Computed values

diamond cubic Si (Fd-3m), Bi on Si's site next to interstitial Si, charge 0, Cs symmetry, atom: the defect's Si, with 4 Si and 1 Bi as neighbours by RPBE at r2SCAN's lattice (remark: further local modes may be missing) -> largest wavenumber from the one-atom partial Hessian (rest of the 64-site supercell frozen, one k-point) 361 cm⁻¹
beta-Si3N4 (P63/m), C on Si's site next to Ge on Si's site, charge +1, C1 symmetry, atom: the defect's C, with 3 N as neighbours by r²SCAN -> highest local vibrational mode (LVM) frequency with only this atom allowed to move 1090 cm⁻¹, ν̃_E (intermediate-stiffness axis, all other atoms fixed) 1051 cm⁻¹, lowest vibrational wavenumber from the single-atom partial Hessian (all other atoms frozen) 601 cm⁻¹